Simulation summary

interstitial O near the interface of SiO2 on 4H-SiC(11-20), 1.7 Å into the 4H-SiC from interface 2, bonded to 3 Si at charge +2, bonded to 1 C + 1 Si at charge -2 by HISS (remark: one site in one model; includes a wider rearrangement of the stack; the same calculation in HSE06 missed its lab check) → defect effective U parameter centered on charge state -1 0.04 eV